Q: What does DFT-PBEsol give for Ti3Ga (Pmmn, #59)?
A: The intrinsic resistivity at 300 K is 72 μΩ·cm.

Task: estimate the DFT-r2SCAN result for RuPt2Li (P4/mmm, #123).
Answer: DOS near EF (about ±0.2 eV) 0.874 states/eV per atom, mean carrier speed at the Fermi energy 4.078 10⁵ m/s, direction-averaged Drude plasma frequency 6.382 eV, intraband plasma energy for polarisation parallel to the basal plane 7.353 eV, c-axis Drude plasma frequency 3.749 eV and product of resistivity and electron mean free path, averaged over directions 6.793 10⁻¹⁶ Ω m²

As measured, unstrained HfO2 (monoclinic, P21/c) has a highest zone-centre phonon of 774 cm⁻¹ (highest Raman-active mode, Raman spectroscopy).
Task: estimate the DFT-PBEsol result for rutile HfO2 (P4_2/mnm, #136) ((001)-plane biaxial strain: -2%) (remark: without LO-TO splitting).
Answer: highest-frequency Γ mode without LO–TO splitting 836 cm^-1

Task: estimate the WC result for La2H2Te2SeS (Pm, #6) (remark: doubtful: the cell and its end members may not have kept one structure).
Answer: mixing energy relative to LaHTeSe and LaHTeS in the Pm structure 17.63 meV atom⁻¹